DFT results

vanadium gallium carbide V2GaC in #160 by DFT (r2SCAN) -> unscreened plasma frequency 4.05 eV, Fermi-surface rms average of vF 3.63 ×10⁵ m/s, electrical resistivity times electron MFP 12.2 ×10⁻¹⁶ Ω m², minimum plasma energy ħω_p 2.14 eV, largest principal value of ωp 4.73 eV, ρ0λ along the best axis 9.22 ×10⁻¹⁶ Ω m²
titanium rhodium zinc germanide TiRh4Zn2Ge in #123 by hybrid DFT (HSE06) -> calculated band-gap energy 0.00 eV
strontium manganese sulfide SrMn2S4 in #43 by DFT (r2SCAN) -> C44 15.7 GPa, C55 22.8 GPa, C66 28.9 GPa
alpha′-digallium trisulfide in #9 by DFT (r2SCAN) -> me* at 3° from the ab-plane normal 0.23 mₑ, electron effective mass me* along the b direction 0.35 mₑ, effective mass mn* for electrons 3° away from the a axis 0.36 mₑ